DFT results

DFT-PBE run on nickel yttrium tin sulfide NiY2SnS6 (P-6m2, No. 187) finished: formation energy = -1.08 eV/atom
MACE-MPA-0+D3(BJ) (machine-learned potential) run on epsilon-indium monoselenide finished: formation energy = -0.50 eV/atom [experimental value: InSe (rhombohedral, R3m): formation enthalpy = -0.6115 eV/atom (298 K)]